Calculated properties

Calculations on NH₂ adsorbed on a (101̄5) ruthenium surface already carrying 1.8 acetylacetonate groups per square nanometer (1.69 nm² cell, acac: acetylacetonate) with rev-vdW-DF2 yield a Bader net charge Q_ads of -0.32 e, a ΔΦ_ads of 0.24 eV and a highest unscaled harmonic adsorbate frequency ω_max of 3429 cm-1.